crystal; symmetry; functional; volume [Å^3/atom]
Lu6AsS4; Cmcm; HISS; 20.7
Mg2PdAu8; C2/m; PBEsol; 16.7